Relaxed structures from a DFT study of the reaction Si3H8* → SiH3SiH2SiH2* + H* on Si-terminated tetragonal MoSi2(112) precovered with 6.5 Br per nm²

They can include metastable forms and reference structures, such as a clean host or a free molecule. Learned potentials proposed many of the starting structures, and made any amorphous part.

A slab (Br8Mo24Si60), relaxed in rev-vdW-DF2 with the first 48 atoms held:
92
Lattice="12.8556 0 0 -3.222 9.6417 0 0 0 27.5" pbc="T T F"
Si 3.178 3.18 6
Si 9.606 3.18 6
Si -0.039 6.394 6
Si 6.389 6.394 6
Si 3.172 9.608 6
Si 9.6 9.608 6
Si 5.609 2.397 6.673
Si 12.036 2.397 6.673
Si 2.392 5.611 6.673
Si 8.82 5.611 6.673
Si -0.825 8.825 6.673
Si 5.603 8.825 6.673
Mo 1.581 1.583 7.321
Mo 8.009 1.583 7.321
Mo 4.793 4.797 7.321
Mo 11.22 4.797 7.321
Mo 1.576 8.011 7.321
Mo 8.004 8.011 7.321
Si 3.982 0.769 7.968
Si 10.41 0.769 7.968
Si 0.765 3.983 7.968
Si 7.193 3.983 7.968
Si 3.977 7.197 7.968
Si 10.404 7.197 7.968
Si 3.196 3.199 8.641
Si 9.624 3.199 8.641
Si -0.02 6.413 8.641
Si 6.407 6.413 8.641
Si 3.191 9.627 8.641
Si 9.619 9.627 8.641
Mo 5.597 2.385 9.289
Mo 12.024 2.385 9.289
Mo 2.38 5.599 9.289
Mo 8.808 5.599 9.289
Mo -0.836 8.813 9.289
Mo 5.591 8.813 9.289
Si 1.57 1.571 9.937
Si 7.997 1.571 9.937
Si 4.781 4.785 9.937
Si 11.209 4.785 9.937
Si 1.564 7.999 9.937
Si 7.992 7.999 9.937
Si 4 0.787 10.609
Si 10.428 0.787 10.609
Si 0.784 4.001 10.609
Si 7.212 4.001 10.609
Si 3.995 7.215 10.609
Si 10.423 7.215 10.609
Mo 9.595 9.622 11.242
Mo 3.189 3.186 11.258
Mo 9.625 3.177 11.279
Mo -0.029 6.396 11.277
Mo 6.395 6.416 11.257
Mo 3.192 9.614 11.253
Si 2.375 5.621 11.849
Si 5.625 2.388 11.859
Si 11.971 2.446 11.877
Si 8.846 5.603 11.875
Si 5.607 8.833 11.857
Si -0.857 8.792 12.056
Si 1.746 1.51 12.549
Si 8.017 8.038 12.587
Si 8.024 1.569 12.718
Si 4.826 4.784 12.681
Si 1.6 8.055 12.672
Si -1.596 4.793 12.818
Mo 7.201 4.01 13.097
Mo 4.013 7.228 13.146
Mo 4.1 0.831 13.183
Mo 0.849 4.014 13.19
Mo 10.366 7.215 13.213
Mo 10.437 0.723 13.251
Si 3.278 3.124 13.822
Si 9.507 3.429 13.845
Si 0.17 6.346 13.795
Si 6.401 6.355 13.82
Si 3.254 9.587 13.82
Si -0.074 1.688 13.99
Si 2.801 5.421 14.296
Si 5.888 2.332 14.46
Si 8.724 5.735 14.541
Si 5.704 8.668 14.474
Si 9.234 9.084 14.495
Si -1.128 7.662 15.211
Br 3.243 0.033 15.618
Br 9.921 1.994 15.636
Br 0.393 3.224 15.819
Br 5.827 2.344 16.729
Br 5.372 8.54 16.72
Br 8.496 5.401 16.774
Br 9.047 9.106 16.781
Br -0.91 6.734 17.239
